Calculated properties

Calculations on the isolated neutral He–Ca diatomic system (lowest electronic state found, spin-unrestricted) with scalar-relativistic r²SCAN yield a 2M_S at R = 0.05 Å of 4, a 2M_S at R = 0.07 Å of 4, a 2M_S at R = 0.1 Å of 4, a 2M_S at R = 0.125 Å of 4, a 2M_S at R = 0.15 Å of 2 and a 2M_S at R = 0.2 Å of 2.